{"formula": "wurtzite GaN", "sg": "P63mc", "case": "Si on Ga's site next to interstitial F, charge 0, Cs symmetry, local vibrational mode: the 10th highest of 10 found about its light atoms, in a phonon gap", "xc": "r2SCAN meta-GGA", "remark": "its lab check passed, but had no case like this; further local modes may be missing", "harmonic vibrational frequency shift on substituting ³⁰Si for the defect's ²⁸Si [cm-1]": -0.7}
{"formula": "ZB gallium(III) arsenide", "case": "Si–Zn defect pair (Si_Ga–Zn_Ga), charge 0, Cs symmetry, local vibrational mode: the highest of 3", "xc": "r2SCAN meta-GGA", "harmonic vibrational frequency shift on substituting ³⁰Si for the defect's ²⁸Si [cm-1]": -10.6}